First-principles data

crystal; space group; method; remark; result; observed
CsAg2HfF8; C2/m; DFT-r2SCAN; -; conduction-band effective mass 15.00 mₑ; -
Ba₂MgAu₄Al₃ intermetallic; P4̄m2; DFT-r2SCAN; -; "bare Drude plasma energy 4.14 eV; minimum unscreened plasma energy over polarizations 3.56 eV; lowest plasmon frequency 8.15 eV; localized surface plasmon resonance quality factor −ε1/ε2 at 633 nm 0.58; fraction of incident sunlight absorbed by an opaque specimen 33 %; daylight transmittance of a 10 nm film 29 %"; -
strontium rhodium platinum antimonide (Sr₂Rh₃PtSb₄); P4̄m2; DFT-r2SCAN; -; "real relative permittivity (n² − k²) at 633 nm -3.1; dielectric loss factor ε″ at 633 nm wavelength 8.9"; -
CaInAl intermetallic; P6̄m2; DFT-r2SCAN; -; "bandwidth of hyperbolic dispersion 0.34 eV; interband ε2 averaged over 800–2500 nm 11"; -
barium titanium phosphide (Ba₃TiP₃); Cmce; r2SCAN+rVV10; -; "number of electrons in occupied 5p states per Ba atom 6.0; occupied Ba 5p band center relative to the Fermi level -14.37 eV; number of electrons in occupied 3d states per Ti atom 2.9; occupied Ti 3d band center relative to the Fermi level -2.66 eV; number of electrons in occupied 3p states per P atom 4.6; occupied P 3p band center relative to the Fermi level -2.77 eV"; -
praseodymium iridium germanide (PrIr₂Ge₂); P4/nmm; DFT-r2SCAN; -; Fermi-level density of states g(EF) in the presence of SOC 0.50 per eV per atom; -
indium titanium fluoride (InTiF₄); C2/c; r2SCAN+U; -; "average Bader volume of In 26.2 Å^3; average Bader volume of Ti 8.1 Å^3; average Bader volume of F 14.3 Å^3"; -
Ag₃Au₂Zn₂ intermetallic; Immm; DFT-r2SCAN; -; "number of electrons in occupied 4d states per Ag atom 9.9; occupied Ag 4d band center relative to the Fermi level -4.92 eV; number of electrons in occupied 5d states per Au atom 9.8; occupied Au 5d band center relative to the Fermi level -4.62 eV; number of electrons in occupied 3d states per Zn atom 10; occupied Zn 3d band center relative to the Fermi level -7.71 eV"; -
titanium tetrafluoride (TiF₄); Pnma; r2SCAN+rVV10; -; "bulk modulus divided by modulus of rigidity 1.56; vl 4.42 km/s; transverse elastic wave velocity vt 2.60 km/s; Debye-averaged speed of sound 2.88 km/s; θ_Debye 361 K; κ_min 0.95 W m⁻¹ K⁻¹"; -
ZrFeRhAl intermetallic; F4̄3m; DFT-r2SCAN; -; conduction-band effective mass 0.97 mₑ; -
La3CrN5; I4/mcm; DFT-HSE06; -; "calculated smallest direct gap 1.29 eV; calculated band gap with SOC 1.21 eV"; -
La2AuIn8; P4/mmm; DFT-r2SCAN; -; "L* value 87; CIELAB a* -1; b* value 4; metric chroma C*ab 4"; -
ZrRhPtCu intermetallic; Pmmm; DFT-r2SCAN; -; E_f -0.80 eV/atom; -
calcium iridium palladium silicide (Ca₂Ir₃PdSi₄); P4̄m2; DFT-r2SCAN; -; "N_3d(EF) of Ca in states/(eV·Ca atom) 0.46; N_5d(EF) of Ir in states/(eV·Ir atom) 0.55; N_4d(EF) of Pd in states/(eV·Pd atom) 0.30; N_3p(EF) of Si in states/(eV·Si atom) 0.46"; -
Ti₈Al₄C₃O; P3̄m1; DFT-r2SCAN; -; E_f -0.98 eV/atom; -
AuIn₂ intermetallic; P2₁/m; DFT-r2SCAN; elastically unstable; volumetric mass density 10.5 g cm⁻³; AuIn2 (Fm-3m): density 10.3 g/cm³
layered perovskite KLaTiO₄; -; r2SCAN shifted to the HSE06 gap; -; "absorption threshold for vertical transitions at α = 1 μm⁻¹ 4.33 eV; calculated excess of the optical onset over the energy gap 0.20 eV; absorption threshold for vertical transitions at α = 10 μm⁻¹ 5.37 eV; absorption coefficient at 589 nm from direct transitions 0.00 per μm; photovoltaic efficiency limit of a 0.5 μm film from direct optical transitions 0.0 %"; -
silver mercury nickel fluoride (AgHgNiF₆); C2/c; DFT-HSE06; -; "largest sphere-integrated Ni moment magnitude 1.73 Bohr magnetons; largest sphere-integrated Ag moment magnitude 0.61 Bohr magnetons"; -
Mg2NiIn3; Cmcm; DFT-r2SCAN; -; "imaginary part of the interband dielectric function at 3 eV 14; imaginary part of the interband dielectric function at 5 eV 3.4"; -
Cs2CdI3Cl; Immm; r2SCAN+rVV10; -; "principal component of the electric field gradient at the cesium site 0.23 ×10²¹ V/m²; (Vxx − Vyy)/Vzz at the Cs site 0.27; Cs NQCC (absolute value) 0.019 MHz; position of the highest-frequency peak in the cesium NQR spectrum 0.004 MHz; principal component of the electric field gradient at the cadmium site -2.17 ×10²¹ V/m²; (Vxx − Vyy)/Vzz at the Cd site 0.42"; -
Fe₃OF₅; P2₁; r2SCAN+U; -; "average Bader charge of Fe 1.73 e; average Bader charge of O -1.21 e; average Bader charge of F -0.80 e"; -
Ta4GaSiC2; P-6m2; DFT-r2SCAN; -; "elastic constant C11 316 GPa; elastic constant C12 133 GPa; elastic constant C13 191 GPa; elastic constant C33 326 GPa; elastic constant C44 184 GPa"; -
barium strontium nickel fluoride (BaSrNiF₆); P3̄1c; DFT-HSE06; -; calculated smallest direct gap 6.56 eV; -
YInSn intermetallic; Cmcm; DFT-r2SCAN; -; E_f -0.59 eV/atom; -
calcium bismuth nickel oxide (CaBiNiO₅); P2₁/c; r2SCAN+U; -; "number of electrons in occupied 6s states per Bi atom 1.0; bismuth 6s band centre (filled states only, valence band top at zero) -9.00 eV; number of electrons in occupied 6p states per Bi atom 1.1; bismuth 6p band centre (filled states only, valence band top at zero) -4.07 eV; number of electrons in occupied 3d states per Ni atom 7.9; nickel 3d band centre (filled states only, valence band top at zero) -4.24 eV"; -
thallium palladium fluoride (Tl₃PdF₆); I4/m; DFT-r2SCAN; -; "conduction-band density-of-states effective mass 6.8 mₑ; effective DOS Nc (T = 300 K) 4.5e+20 cm⁻³; energy separation to the next conduction band of the same spin 0.35 eV; hole effective mass mh* 1.0 mₑ; hole DOS effective mass 1.3 mₑ; valence band effective density of states Nv at 300 K 3.6e+19 cm⁻³"; -
strontium manganese chromium oxide (Sr₂MnCrO₆); P4/mmm; r2SCAN+U; -; "real relative permittivity (n² − k²) at 633 nm 6.8; dielectric loss factor ε″ at 633 nm wavelength 2.8"; -
Mg₄Pt₅Cu intermetallic; P4/mmm; DFT-r2SCAN; -; "average Bader charge of Mg 1.62 e; average Bader charge of Pt -1.38 e; average Bader charge of Cu 0.39 e"; -
La₂Ni₂Pd intermetallic; P4/mbm; DFT-r2SCAN; -; "number of electrons in occupied 5d states per La atom 2.3; occupied La 5d band center relative to the Fermi level -2.35 eV; number of electrons in occupied 4f states per La atom 0.2; occupied La 4f band center relative to the Fermi level -1.79 eV; number of electrons in occupied 3d states per Ni atom 8.9; occupied Ni 3d band center relative to the Fermi level -1.81 eV"; -
TaNbCu₂Al₂ intermetallic; Amm2; DFT-r2SCAN; -; "intensity reflection coefficient at 450 nm 51 %; intensity reflection coefficient at 550 nm 55 %; intensity reflection coefficient at 633 nm 58 %; intensity reflection coefficient at 650 nm 59 %"; -
Th₆Cd₂₃ intermetallic; Fm3̄m; DFT-r2SCAN; -; density of states at the Fermi level 0.41 per eV per atom; -
yttrium silver antimonide (Y₅Ag₂Sb); I4/mcm; DFT-r2SCAN; -; "L* value 74; CIELAB a* 1; b* value 12; metric chroma C*ab 12"; -